{"compound": "Mg2TiSn3O10", "space_group": "Cm", "method": "DFT (PBE)", "remark": "doubtful: it includes the strain energy of another functional's geometry", "alloy formation enthalpy from the Cmcm parent compounds MgTi₂O₅ and MgSn₂O₅ [meV per atom]": 20.93}